DFT results

B2GP-PLYP-D3(BJ)//ωB97X-D3(BJ) gives the gas-phase dissociative ionization e⁻ + SbH3 → SbH2⁺ + H + 2 e⁻ (remark: not checked against measurements) a thermochemical threshold energy at 0 K of 11.31 eV. PBE0-D3(BJ)//ωB97X-D3(BJ) predicts that the gas-phase dissociative ionization e⁻ + SnCl(OEt) → Sn(OEt) + Cl⁺ + 2 e⁻ (remark: not checked against measurements) has a thermochemical threshold energy at 0 K of 17.14 eV. PBE0-D3(BJ)//ωB97X-D3(BJ) gives the gas-phase electron-impact dissociative ionization e + TaCl2I → TaCl2⁺ + I + 2e (remark: not checked against measurements; includes a large, rough spin-orbit shift; a ground state's spin is unsure) a thermochemical threshold energy at 0 K of 11.10 eV. PBE0-D3(BJ)//ωB97X-D3(BJ) gives the gas-phase dissociative electron attachment e⁻ + SeMe(SMe) → Se(SMe) + CH3⁻ (remark: not checked against measurements) a thermochemical threshold energy at 0 K of 2.31 eV. ωB97M-V//ωB97X-D3(BJ) predicts that the ionizing electron–Te(NH2)2 collision in the gas phase that yields the Te(NH2) cation, a neutral NH2 fragment and 2 free electrons (remark: not checked against measurements; a ground state's spin is unsure) has a thermochemical threshold energy at 0 K of 10.44 eV. PBE0-D3(BJ)//ωB97X-D3(BJ) predicts that the gas-phase dissociative electron attachment e⁻ + InEtCl → InEt + Cl⁻ (remark: not checked against measurements) has a thermochemical threshold energy at 0 K of -0.55 eV. PBE0-D3(BJ)//ωB97X-D3(BJ) gives the gas-phase ion-pair formation e⁻ + PMe2Ph → PMePh⁺ + CH3⁻ + e⁻ (remark: not checked against measurements) a thermochemical threshold energy at 0 K of 10.17 eV. CCSD(T)//ωB97X-D3(BJ) gives the gas-phase dissociative electron attachment e⁻ + HfCpCl → HfCl + Cp⁻ (remark: not checked against measurements; a ground state's spin is unsure) a thermochemical threshold energy at 0 K of 2.76 eV. B2GP-PLYP-D3(BJ)//ωB97X-D3(BJ) gives the dissociation of an isolated CF2ICF2I molecule into CF2ICFI and F⁻ upon capture of a free electron (parent molecule: tetrafluoro-1,2-diiodoethane) (remark: not checked against measurements) a thermochemical threshold energy at 0 K of 1.34 eV. r²SCAN-D4//ωB97X-D3(BJ) predicts that the gas-phase electron-impact dissociative ionization e + PFCl2 → PFCl⁺ + Cl + 2e (remark: not checked against measurements) has a thermochemical threshold energy at 0 K of 12.28 eV. ωB97M-V//ωB97X-D3(BJ) gives the gas-phase dissociative electron attachment e⁻ + ZnCl2(NMe3) → ZnCl(NMe3) + Cl⁻ (remark: not checked against measurements) a thermochemical threshold energy at 0 K of 1.12 eV. r²SCAN-D4//ωB97X-D3(BJ) predicts that the gas-phase dissociative ionization e⁻ + RhCp(PF3) → Rh(PF3) + Cp⁺ + 2 e⁻ (remark: not checked against measurements; a ground state's spin is unsure) has a thermochemical threshold energy at 0 K of 11.16 eV.